Calculated properties

Q: What does GGA-PBEsol give for NiAs-type AlAs?
A: The polycrystalline longitudinal sound velocity is 5.447 km s⁻¹, the polycrystalline shear wave velocity is 2.791 km s⁻¹ and the Debye temperature from elastic wave velocities is 354.8 K.
As measured, AlAs (F-43m) has a longitudinal speed of sound of 5.7 km/s (approximate, derived from GaAs/AlAs superlattice line frequencies with elastic model, along growth axis, Raman folded acoustic phonons). As measured, AlAs (sphalerite, F-43m) has a Debye temperature of 400 K.

Q: What does GGA-PBEsol give for FeNi₄ (I4/m)?
A: The polycrystalline longitudinal sound velocity is 6.297 km s⁻¹, the polycrystalline shear wave velocity is 3.376 km s⁻¹ and the Debye temperature from elastic wave velocities is 511.8 K.